Simulation summary

- Mo adatoms on Mo(111), 1.2 nm² cell: rev-vdW-DF2 (remark: lies above a mixture of thinner and denser layers in rev-vdW-DF2) φ (coverage 3.3 nm⁻²) 4.19 eV, mean net charge per adsorbate from Bader analysis, coverage 3.3 per nm² -0.13 e, φ (coverage 7.5 nm⁻²) 4.21 eV, mean net charge per adsorbate from Bader analysis, coverage 7.5 per nm² -0.09 e, φ (coverage 9.2 nm⁻²) 4.28 eV, mean net charge per adsorbate from Bader analysis, coverage 9.2 per nm² -0.08 e
- SiCl adsorbed on Ir(111), 1.03 nm² cell: rev-vdW-DF2 φ (coverage 3.9 nm⁻²) 5.25 eV, mean net charge per adsorbate from Bader analysis, coverage 3.9 per nm² 1.08 e, φ (coverage 4.8 nm⁻²) 5.19 eV, mean net charge per adsorbate from Bader analysis, coverage 4.8 per nm² 1.07 e, φ (coverage 6.8 nm⁻²) 5.03 eV, mean net charge per adsorbate from Bader analysis, coverage 6.8 per nm² 1.06 e
- an adlayer of EtCp on Co/Si-terminated CoSi(100), 1.17 nm² cell: rev-vdW-DF2 φ (coverage 3.4 nm⁻²) 4.15 eV, mean net charge per adsorbate from Bader analysis, coverage 3.4 per nm² -0.49 e, φ (coverage 4.3 nm⁻²) 3.93 eV, mean net charge per adsorbate from Bader analysis, coverage 4.3 per nm² -0.52 e, φ (coverage 5.1 nm⁻²) 3.81 eV, mean net charge per adsorbate from Bader analysis, coverage 5.1 per nm² -0.43 e
- Cu (Fm-3m), free-standing 2.32 nm thick (100) film, 13 atomic layers: RPBE on rescaled r2SCAN geometries (remark: this method missed its lab check on elements' work functions) work function 4.31 eV
- titanium nitride (TiN) (#225), free-standing (100) slab, 2.33 nm thick,, 11 atomic layers: PBEsol on rescaled r2SCAN geometries (remark: this method missed its lab check on elements' work functions) work function 2.98 eV
- ruthenium aluminide (RuAl) (#221), isolated [110] wire in vacuum, 0.57 nm in diameter,, 8 atoms per repeat, as Al4Ru4: DFT-r2SCAN (remark: this method missed its lab check on elements' work functions; magnetic here, unlike the bulk, perhaps spuriously) work function 4.20 eV
- Y single atom + V_S(top) in free-standing 1H-TaS₂ monolayer, where it lands from above, in a periodic sheet of 47 atoms: rev-vdW-DF2 work function of the face carrying the atom 5.03 eV
- aluminum (110) surface, bare before adsorption, with 26.7 × 10¹⁴ F atoms/cm² adsorbed, 0.90 nm² cell: r2SCAN+rVV10 (remark: a rebuilt layer, which a real surface needn't reach; this method missed its lab check on level shifts) work function Φ 3.25 eV, change in work function from the unmodified surface -0.93 eV
- Co (Fm-3m), free-standing 0.48 nm diameter [100] nanowire, 6 atoms per repeat: r2SCAN on rescaled PBEsol geometries (remark: this method missed its lab check on elements' work functions) work function 3.83 eV
- adlayer of CN on the Si-terminated (111) surface of NiSi₂, 1.15 nm² cell: rev-vdW-DF2 (remark: the surface itself rearranges; at best metastable in rev-vdW-DF2; lies above a mixture of thinner and denser layers in rev-vdW-DF2) φ (coverage 9.5 nm⁻²) 8.56 eV, mean net charge per adsorbate from Bader analysis, coverage 9.5 per nm² -0.82 e
- adlayer of NiCp on Ni/Si-terminated NiSi(111), 1.16 nm² cell: rev-vdW-DF2 φ (coverage 3.5 nm⁻²) 4.32 eV, mean net charge per adsorbate from Bader analysis, coverage 3.5 per nm² -0.32 e, φ (coverage 4.3 nm⁻²) 4.34 eV, mean net charge per adsorbate from Bader analysis, coverage 4.3 per nm² -0.35 e
- an adlayer of NH on Ru(10-15), 1.35 nm² cell: rev-vdW-DF2 φ (coverage 0.7 nm⁻²) 4.71 eV, mean net charge per adsorbate from Bader analysis, coverage 0.7 per nm² -0.65 e, φ (coverage 3.0 nm⁻²) 4.28 eV, mean net charge per adsorbate from Bader analysis, coverage 3.0 per nm² -0.68 e, φ (coverage 5.9 nm⁻²) 3.79 eV, mean net charge per adsorbate from Bader analysis, coverage 5.9 per nm² -0.69 e
- titanium trialuminide (Al₃Ti) (#139), isolated [100] wire in vacuum, 0.46 nm in diameter,, D022 structure, 4 atoms per repeat, as Al3Ti: DFT-r2SCAN (remark: this method missed its lab check on elements' work functions; magnetic here, unlike the bulk, perhaps spuriously; counted from a Fermi level inside its gap) work function 3.80 eV
- titanium disilicide (TiSi₂) (#70), isolated [010] wire in vacuum, 1.32 nm in diameter,, with a the shortest axis and c the longest, 81 atoms per repeat, as Ti27Si54: PBEsol on rescaled r2SCAN geometries (remark: this method missed its lab check on elements' work functions; partly reconstructed from the ideal cut) work function 4.09 eV
- molybdenum disilicide (MoSi₂) (#139), isolated [001] wire in vacuum, 0.77 nm in diameter,, 27 atoms per repeat, as Mo9Si18: DFT-r2SCAN (remark: this method missed its lab check on elements' work functions) work function 4.45 eV
- one Li adatom on unsupported graphene with a divacancy whose 4 edge carbons are replaced in alternation by N and O, where it lands, in a periodic sheet of 70 atoms: r2SCAN+rVV10 work function of the face carrying the atom 3.76 eV
- C₂H₄ adlayer on the Al/Rh-terminated RhAl(110) surface, 1.01 nm² cell: rev-vdW-DF2 φ (coverage 4.0 nm⁻²) 3.63 eV, mean net charge per adsorbate from Bader analysis, coverage 4.0 per nm² -0.19 e, φ (coverage 4.9 nm⁻²) 3.73 eV, mean net charge per adsorbate from Bader analysis, coverage 4.9 per nm² -0.26 e, φ (coverage 5.9 nm⁻²) 3.59 eV, mean net charge per adsorbate from Bader analysis, coverage 5.9 per nm² -0.27 e
- Mo adlayer on the Si-terminated Mo₅Si₃(110) surface, 1.01 nm² cell: rev-vdW-DF2 (remark: lies above a mixture of thinner and denser layers in rev-vdW-DF2) φ (coverage 9.9 nm⁻²) 4.41 eV, mean net charge per adsorbate from Bader analysis, coverage 9.9 per nm² 0.06 e, φ (coverage 11.9 nm⁻²) 4.49 eV, mean net charge per adsorbate from Bader analysis, coverage 11.9 per nm² 0.06 e
- layer of atomic iodine adsorbed on the nitrogen-terminated (10-11) face of ε-TaN, 1.12 nm² cell: rev-vdW-DF2 φ (coverage 0.9 nm⁻²) 4.35 eV, mean net charge per adsorbate from Bader analysis, coverage 0.9 per nm² -0.48 e, φ (coverage 1.8 nm⁻²) 4.32 eV, mean net charge per adsorbate from Bader analysis, coverage 1.8 per nm² -0.48 e, φ (coverage 2.7 nm⁻²) 4.37 eV, mean net charge per adsorbate from Bader analysis, coverage 2.7 per nm² -0.47 e
- an adlayer of RhCp on Rh(111), 1.57 nm² cell: rev-vdW-DF2 φ (coverage 3.2 nm⁻²) 3.75 eV, mean net charge per adsorbate from Bader analysis, coverage 3.2 per nm² 0.09 e, φ (coverage 3.8 nm⁻²) 3.50 eV, mean net charge per adsorbate from Bader analysis, coverage 3.8 per nm² 0.06 e, φ (coverage 4.5 nm⁻²) 3.50 eV, mean net charge per adsorbate from Bader analysis, coverage 4.5 per nm² 0.04 e
- CHC adlayer on the Ni-terminated δ-Ni₂Si(100) surface (lattice parameters b < a < c), 1.05 nm² cell: rev-vdW-DF2 φ (coverage 1.0 nm⁻²) 4.88 eV, mean net charge per adsorbate from Bader analysis, coverage 1.0 per nm² -0.49 e, φ (coverage 1.9 nm⁻²) 4.74 eV, mean net charge per adsorbate from Bader analysis, coverage 1.9 per nm² -1.04 e, φ (coverage 2.9 nm⁻²) 4.70 eV, mean net charge per adsorbate from Bader analysis, coverage 2.9 per nm² -0.88 e
- pseudomorphic Zr overlayer on single-layer MoS₂, 1 monolayer: r2SCAN+rVV10 work function Φ 4.04 eV, d_min(first layer–S_sub) 2.52 angstrom, net Bader charge per atom of the first layer 0.71 e, unsigned Hirshfeld spin moment per atom in the outermost layer 0.91 μ_B, d-band centre of the outermost atomic layer, referenced to the Fermi energy 1.24 eV
- clean (110) surface of tantalum, 1.23 nm² cell: r2SCAN+rVV10 work function Φ 4.98 eV
- copper dialuminide (CuAl₂) (#140), free-standing (110) slab, 0.57 nm thick,, 5 atomic layers, both faces Al-terminated and cut 1.35 Å above the next Al layer: DFT-r2SCAN (remark: this method missed its lab check on elements' work functions) work function 4.48 eV
- pseudomorphic Zn/Rh(110), 2 monolayers: r2SCAN+rVV10 (remark: the slab's magnetism may be an artefact) work function Φ 4.63 eV, d_min(first layer–Rh_sub) 2.64 angstrom, net Bader charge per atom of the first layer 0.25 e, unsigned Hirshfeld spin moment per atom in the outermost layer 0.01 μ_B
- pseudomorphic Pt on Fe(100), 1 monolayer: r2SCAN+rVV10 work function Φ 5.02 eV, d_min(first layer–Fe_sub) 2.54 angstrom, net Bader charge per atom of the first layer -0.54 e, unsigned Hirshfeld spin moment per atom in the outermost layer 0.59 μ_B, d-band centre of the outermost atomic layer, referenced to the Fermi energy -2.80 eV
- cobalt disilicide (CoSi₂) (#225), free-standing (111) slab, 0.61 nm thick,, 6 atomic layers, both faces Si-terminated and cut 0.77 Å above the next Co layer, with 8.2 N atoms/nm² adsorbed in an ordered layer on the top face: PBEsol on rescaled r2SCAN geometries (remark: this method missed its lab check on elements' work functions) work function Φ averaged over both faces 5.46 eV
- pseudomorphic Zn on Cu(111), 1 monolayer: r2SCAN+rVV10 work function Φ 4.62 eV, d_min(first layer–Cu_sub) 2.66 angstrom, net Bader charge per atom of the first layer 0.05 e, unsigned Hirshfeld spin moment per atom in the outermost layer 0.00 μ_B
- pseudomorphic Rh on Pt(110), 1 monolayer: r2SCAN+rVV10 (remark: the slab's magnetism may be an artefact) work function Φ 4.54 eV, d_min(first layer–Pt_sub) 2.63 angstrom, net Bader charge per atom of the first layer 0.20 e, unsigned Hirshfeld spin moment per atom in the outermost layer 1.45 μ_B, d-band centre of the outermost atomic layer, referenced to the Fermi energy -1.87 eV